Calculated properties

With DFT-r2SCAN, we obtain for an O atom (bonded to 2 Ga and 1 Zn; 3.75 Å from the defect) at interstitial H (charge -1; as a hydroxyl; nearest metals Zn at 2.4 Å, Zn at 2.4 Å, Ga at 2.6 Å, In at 2.7 Å and Ga at 3.0 Å) in amorphous phase of In-Ga-Zn-O with 1:3:6 cation stoichiometry (remark: not checked against measurements; a learned potential made the glass; metals trap two of the electrons, and in HSE06 such forms are almost never as stable as charge +1; includes a lasting rearrangement of the glass; without the cell's charged background, about 0.2 eV higher per unit of positive charge; with the core hole its sign may differ) an initial-state ΔBE(O 1s) vs. the O mean in the defect-free film of 0.04 eV and a change in the atom's initial-state O 1s binding energy on introducing the defect of -0.03 eV.

With RPBE//r²SCAN+rVV10, we obtain for the reaction N(surface) + 1/2 O2(g) → O(surface) + 1/2 N2(g) on initially pristine ZrN (100), with 4.8 N per nm² replaced by O (0.84 nm² surface cell) (remark: not checked against measurements) a ΔE_r averaged over coverage from 0 to this value of -1.76 eV.

Calculations on Y_{Al}–Zr_{Al} in corundum (alumina) (charge +1, atom: Zr with 6 O at 2.00 to 2.12 Å, part of the defect) with r²SCAN ΔSCF (remark: such values missed their lab check, which had only other elements) yield a Zr 3d XPS chemical shift vs. Zr on the Al site (q = +1) of -0.19 eV, a Zr 3d initial-state CLS vs. Zr_Al (q = +1) of -0.20 eV and a final-state relaxation contribution to the Zr 3d BE shift (reference: Zr on the Al sublattice at charge +1) of 0.01 eV.

With ωB97X-D3(BJ) (ωB97X-V for some structures), we obtain for the reaction of MoI4 with SiH2Cl2 to form Mo(SiHCl2)I3 and HI in the gas phase a ΔS_act at 298 K and 1 bar (triplet PES, separated reactants as reference) of -157.0 J/(mol K) and a zero-point vibrational energy (ZPVE) contribution to the enthalpy of activation from the isolated reactants on the triplet surface of -7.4 kJ/mol.

Calculations on boron-substituted rock-salt MgO with 2 Mg vacancies, 4 B for Mg per 16 formula units (most favorable arrangement found, cell and ions relaxed, space group Cm (No. 8), referred to pseudo-cubic axes a ≤ b ≤ c) with DFT-PBEsol (remark: not checked against measurements; the rock-salt cell is partly reconstructed) yield a lattice parameter a of 4.214 Å, a lattice constant b of 4.214 Å, a unit-cell edge length c of 4.302 Å, a V/Z of 19.10 Å³ and a largest absolute difference between a cell angle and 90° of 0.5 °.

Calculations on the reaction Si-O + NH3 → Si-NH2 + H-O of one molecule with one Si-O bond in B-doped silica glass with B/Si = 4/15 (simulated as Si30B8O72) (lowest identified by screening such bonds) with rev-vdW-DF2 on r²SCAN+rVV10 geometries (remark: the same calculation in r2SCAN+rVV10 missed its lab check on reaction energies; the glass is a bond-switching model) yield an energy change on reaction, starting from the free gas and the gas-free glass (negative when favoured) of -0.20 eV.

Calculations on a free-standing (111) film of 5 cation layers cut from monoclinic (P21/c) Hf0.5Zr0.5O2 (Hf and Zr in alternate planes, with 4 HF taken up on each face per 49 Å² cell) with one-shot HSE06 on r²SCAN+rVV10 orbitals and geometries (remark: not checked against measurements; sensitive to the arrangement of H; the k-mesh can miss a band edge) yield an electron affinity referenced to the higher of the slab's two vacuum levels of 3.06 eV and an electron affinity χ at the face with the lower vacuum level of 3.01 eV.

With DFT-r2SCAN, we obtain for P42/nmc tetragonal ZrO2, In on 6.25% of cation sites, compensating O vacancies on 1.56% of O sites (ε_xx = ε_yy = -2% referred to the polar phase's (001) plane, this phase's own lowest-energy orientation, one SQS realization, Zr30In2O63) (remark: the same calculation in r2SCAN+rVV10 missed its lab check) a ΔE relative to the polar Pca2_1 film of 8.4 meV per formula unit.

Calculations on the reaction N-H* + RuCp2 → N-Ru(C5H5)* + CpH (first ligand exchange) on β-Si3N4 (0001) surface with NH2 and NH densities of 6.0 and 6.0 nm⁻², respectively (1.50 nm² surface cell) with HSE06-D3(BJ)//r²SCAN+rVV10 (remark: r2SCAN+rVV10 missed its lab check on barriers; the path ends above the lowest product, and the step's own rise may be far lower) yield an energetic span δE, max(E_j − E_i) with state j after state i, desorption included of 3.34 eV.

Calculations on Be-substituted polar orthorhombic Hf0.5Zr0.5O2 with Be on 3.12% of cation sites and 1.56% of the O sites vacant to compensate it ((001) layer under equibiaxial strain of -2%, one Zr16Hf15BeO63 special quasi-random cell, domain-wall-free polarization reversal through the tetragonal phase) with DFT-r2SCAN (remark: the same calculation in r2SCAN+rVV10 missed its lab check; real films switch at far lower fields) yield an intrinsic switching field from the maximum slope of the energy path, forward of 14.5 MV/cm and a backward-switching intrinsic E_c, from the steepest gradient of the energy–polarization path of 8.5 MV/cm.

With rev-vdW-DF2, we obtain for the band of the Ga-O stretch of OH bonded to Ga (one mode per cell) at the reacting site after the step Ga-O-H* + HfCl4 → Ga-O-HfCl3* + HCl (earlier: GaMe3 binds at O-H and loses Me as CH4, then H2O replaces the grafted group's Me with OH, releasing CH4 (twice)) on α-cristobalite SiO2(101) with 4.9 single silanols per nm² (1.6 nm² cell) (remark: not checked against measurements; the product may have lower forms; less sure, as it couples to atoms that were held) an out-of-plane IR intensity per cell of 5.7 km/mol.

Calculations on In_{Si}–O_{i} in diamond cubic silicon (N↑ − N↓ equivalent to 1 μB at q = 0 and 0 μB at q = -1) with DD-r²SCAN (remark: the pair isn't bound at some charges; one vibration describes it poorly; from an extrapolated curve; such barriers missed their lab check, and real ones can be far lower) yield an electron capture barrier from Marcus theory (initial charge state 0) of 0.21 eV, a classical hole trapping barrier from configuration-coordinate potential energy curves, defect charge -1 before capture of 0.05 eV and a Marcus-theory energy barrier to hole capture, initial charge -1 of 0.00 eV.

Calculations on a near-interface As dangling bond back-bonded to one Al, one Ga and one In in Al2O3/As-terminated In0.5Ga0.5As(001) (1.0 Å into the In0.5Ga0.5As from interface 2, the lower As-terminated (001) face of In0.5Ga0.5As against Al2O3, total charge 0, reaction: As-H + HCl → As-Cl + H2) with RPBE (remark: one path at one site in one model; an end point may not be fully relaxed; the path dips below its end; not checked against measurements) yield an E_FS − E_IS of -0.75 eV.

Calculations on CH2NH2(a) → CH2NH(a) + H(a) on RuAl(110)-Al/Ru with r²SCAN+rVV10//rev-vdW-DF2 (remark: not checked against measurements; the slab's lower magnetic state isn't used) yield a ΔE_rxn (species adsorbed separately) of -0.62 eV.

Calculations on the ligand transfer Cl* + Hhfac → hfac* + HCl, which hands hfac to a top La atom (originally bonded to 8 Cl) on LaCl3(10-10) facet (1.96 nm² surface cell) with transition-state theory on ωB97M-V//r²SCAN+rVV10 (remark: r2SCAN+rVV10 missed its lab check on barriers; the products lie above the transition state) yield a lg(r/s⁻¹) per free surface site at 150 °C, starting from the gas at a pressure of 1 Torr of 4.5, a lg(r/s⁻¹) per free surface site at 250 °C, starting from the gas at a pressure of 1 Torr of 3.6, a lg(r/s⁻¹) per free surface site at 350 °C, starting from the gas at a pressure of 1 Torr of 3.1, a log10(k/s⁻¹) from the adsorbed state at 150 °C of 5.6, a log10(k/s⁻¹) from the adsorbed state at 250 °C of 7.0 and a log10(k/s⁻¹) from the adsorbed state at 350 °C of 8.0.

Calculations on the etch step HBr(g) → Br (on 1 Y) + H (on 1 O) (HBr splitting its H-Br bond, starting over Y and O) on fluorinated bixbyite Y2O3(111), with 9.3 F per nm² (1.94 nm² cell) with ωB97M-V//r²SCAN+rVV10 (remark: not checked against measurements; the surface has many forms, and lower ones may exist) yield a reaction energy from the separated reactants to the product of -1.80 eV.

Calculations on the reaction Hf(NH3)CpCl2* → HfCpCl2* + NH3* on Hf/N-terminated HfN(100) with optB88-vdW//rev-vdW-DF2 (remark: the same calculation in rev-vdW-DF2 missed its lab check) yield an energy barrier for the surface reaction from the adsorbed initial state of 0.13 eV.

Calculations on F-doped 2H-WSe2 (P63/mmc) with 1% of Se sites substituted (3.2×10²⁰ cm⁻³) (bulk vdW solid, neutral dopant array, undoped-host lattice parameters from r2SCAN+rVV10, site point group m, SOC off) with LAK on r²SCAN+rVV10 geometries (remark: not checked against measurements; another form is close in energy, and other methods may prefer it) yield a computed mean height above the valence band edge of the majority-spin impurity band in the forbidden gap of 0.21 eV, a computed E_bottom(in-gap impurity band, majority spin) − E_V of 0.21 eV, a computed in-gap IB maximum, E_max − E_v (majority spin) of 0.22 eV, a fractional occupancy f of the majority-spin impurity band within the gap of 100 %, a degree of localisation on F of the majority-spin impurity band in the gap of 6 % and a contribution of the atoms neighboring F to the majority-spin in-gap impurity band of 60 %.

Calculations on the reaction Zr-O + NH3 → Zr-NH2 + H-O of one molecule with one Zr-O bond in amorphous Zr2Al2O7 (at the bond with the lowest transition state found) with r²SCAN+rVV10 (remark: barely checked against measurements; a learned potential made the glass; probably about 0.2 eV too low, to judge by coupled cluster on molecules; the search is unsure in glasses with a metal; the attacked bond doesn't fully break) yield an E_act with respect to the molecule's most favorable state next to the bond of 1.27 eV.

Calculations on zinc atoms randomly occupying ruthenium lattice sites in ruthenium (P6_3/mmc, no. 194) (defect-to-lattice-site ratio 3.1:100) with DFT-PBEsol yield a ρ_calc of 12.5 g/cm³ and a volume change relative to the perfect crystal with the same number of lattice sites (uncertainty at least 0.5 percentage points) of 0.0 %.

With harmonic transition-state theory on r²SCAN+rVV10//rev-vdW-DF2, we obtain for cyclo[CH(O)CHCH2CH2CHCH]* + O* → cyclo[CH(O)CHCHCH2CHCH]* + OH* on Ir(100) (remark: the same calculation in rev-vdW-DF2 missed its lab check on barriers) a common logarithm of the rate constant of the forward reaction in s⁻¹ per site, at 200 °C and unit coverages of 1.3, a common logarithm of the rate constant of the forward reaction in s⁻¹ per site, at 300 °C and unit coverages of 3.3, a common logarithm of the rate constant of the forward reaction in s⁻¹ per site, at 400 °C and unit coverages of 4.7 and a log10 of the reverse rate coefficient in s⁻¹ per surface site at 300 °C, for unit coverages of the reacting species of -2.5.

With r²SCAN+rVV10, we obtain for V_O near the SiO2/Si(001) interface, model 3 (0.9 Å into the Si from interface 1, total charge 0, reaction: Si-Si + H2 → Si-H + H-Si) (remark: one path at one site in one model; not checked against measurements) an energy of the initial state with respect to the neutral site plus free H2 of 0.03 eV, a TS energy referenced to the separated reactants, neutral site and gas-phase H2 of 1.50 eV and a ΔE_FS vs. neutral site + H2(g) of -0.51 eV.

Calculations on aqueous [Ag(C2O4)2(H2O)]³⁻ (tetrahedral, singlet, ligand bound by 3 carboxyl O; ligand, in any protonation state: oxalate) with B3LYP-D4/C-PCM with 12 explicit outer waters yield a mean silver–carboxyl oxygen bond length of 2.324 Å, an average Ag–O distance to the coordinated water molecules of 2.727 Å, a number of H-bonds donated by the solute to the outer waters of 1 and a number of hydrogen bonds accepted from outer-sphere water molecules of 10.

With LAK on r²SCAN geometries, we obtain for an O atom (bonded to 3 In and 1 Zn at 2.16 to 2.22 Å) in amorphous phase of In-Ga-Zn-O with 3:1:1 cation stoichiometry (defect-free quenched configuration #5) (remark: such values missed their lab check; a learned potential made the glass) an oxygen-17 quadrupolar coupling C_Q of -2.72 MHz.

With DFT-r2SCAN, we obtain for an O atom (of a hydroxyl; neighbours Ga at 1.92 Å (which has 4 O), In at 2.15 Å (4 O); H at 0.987 Å; 0.99 Å from the defect) at an O vacancy holding two H (charge +2; as one H on metal and a hydroxyl; the missing O was bonded to 3 In and 1 Ga; nearest metals In at 2.0 Å, In at 2.2 Å, Ga at 2.4 Å, In at 2.8 Å and In at 3.8 Å) in amorphous In-Ga-O with In:Ga = 1:1 (remark: such values missed their lab check; a learned potential made the glass) an oxygen-17 quadrupolar coupling C_Q of 7.36 MHz and an asymmetry η_Q of the quadrupole coupling tensor of 0.31.

Calculations on Ni on Hf's site in HfSiO4 (I41/amd) (charge 0, spin 1, about C1 symmetry, nucleus: Ni with 6 O at 2.02 to 2.21 Å, part of the defect and with the most spin) with DD-PBE0 on HSE06 geometries (remark: transition-metal guests' couplings missed their lab check; much of the isotropic part may be the PAW potential's error; the orbital term is left out, and may be large) yield an A_iso(⁶¹Ni) of 73.8 MHz.

Calculations on Br diffusing interstitially in AlOs (Pm-3m, no. 221) (p(Br2) = 1 bar, dilute-solution approximation, compound formation neglected) with RPBE + harmonic transition-state theory on rescaled r²SCAN geometries and vibrations (remark: not checked against measurements; the small cell strains the interstitial, raising its energy; the small cell strains the saddle, raising its energy) yield a base-10 logarithm of the permeability in atoms per meter per second at 100 °C of -105.9, a base-10 logarithm of the permeability in atoms per meter per second at 400 °C of -51.0 and a base-10 logarithm of the permeability in atoms per meter per second at 800 °C of -25.4.

With ωB97M-V//ωB97X-D3(BJ), we obtain for the gas-phase silylation WO2Cl2 + SiHCl3 → WO2(SiCl3)Cl + HCl (remark: not checked against measurements) an enthalpy of reaction at 298 K of 120.5 kJ/mol, a free enthalpy of reaction Δ_rG at 100 °C and 1 bar of 125.1 kJ/mol, a free enthalpy of reaction Δ_rG at 200 °C and 1 bar of 127.4 kJ/mol, a free enthalpy of reaction Δ_rG at 300 °C and 1 bar of 129.9 kJ/mol and a free enthalpy of reaction Δ_rG at 400 °C and 1 bar of 132.4 kJ/mol.

Calculations on an O atom (bonded to 1 In and 3 Zn; 2.97 Å from the defect) at interstitial H (charge -1; as H on metal; nearest metals Zn at 1.7 Å, In at 1.9 Å, In at 2.7 Å, In at 3.1 Å and In at 3.2 Å) in amorphous In-Zn-O with In:Zn = 2:1 with HSE06 on r²SCAN geometries (remark: such values missed their lab check; a learned potential made the glass; usually not the lowest form at this charge; the sign means little, as η is near 1) yield an oxygen-17 quadrupolar coupling C_Q of -2.68 MHz.

With DFT-r2SCAN, we obtain for Ga_Si near the a-SiO2/a-InGaZnO4 interface (1.3 Å into the amorphous SiO2 from interface 1, at a site bonded to 4 O, Fermi level at the VBM of amorphous InGaZnO4, against α-Ga and Si) (remark: one site in one model; not checked against measurements) a formation energy (q = 0) of 5.51 eV and a formation energy (q = -1) of 5.57 eV.

Calculations on the reaction Al-O + H2 → Al-H + H-O of one molecule with one Al-O bond in vitreous Al2SiO5 (bond selected as typical, Al–O distance 1.76 Å, first shell of 4 O for the attacked Al and 3 Al for the leaving O, Al–O–Al angles involving the bond 114°, 128°) with r²SCAN on r²SCAN+rVV10 geometries (remark: barely checked against measurements; a learned potential made the glass; probably about 0.2 eV too low, to judge by coupled cluster on molecules; the search is unsure in glasses with a metal; the attacked bond doesn't fully break; a higher saddle may lie on the way) yield an E(TS) − E(free molecule) − E(empty glass) of 2.65 eV and an E_act with respect to the molecule's most favorable state next to the bond of 2.56 eV.

With DFT-r2SCAN, we obtain for a Ga atom (neighbours O at 1.83, 1.85 and 1.86 Å; H at 1.56 Å; nearest metal Ga at 2.87 Å; 1.56 Å from the defect) at an O vacancy holding one H (charge +1; as H on metal; the missing O was bonded to 2 Ga and 1 Zn; nearest metals Ga at 1.6 Å, Zn at 2.3 Å, Ga at 2.8 Å, Ga at 2.8 Å and Ga at 3.2 Å) in amorphous Ga-Zn-O with Ga:Zn = 5:1 (remark: such values missed their lab check; a learned potential made the glass) a ⁷¹Ga C_Q of -21.5 MHz and an asymmetry η_Q of the quadrupole coupling tensor of 0.43.